DFT results

formula & symmetry & case & method & result \\
\hline
CaNb2Pt2 & Fmmm, No. 69 & - & HSE & near-Fermi-level density of states (DOS, window half-width ≈ 0.4 eV) 0.736 states/eV per atom \\
(0 0 1)-oriented AlTa6W5 surface & Immm, No. 71 & thickness t = 20.5 Å & DFT-LDA & electron work function 4.75 eV \\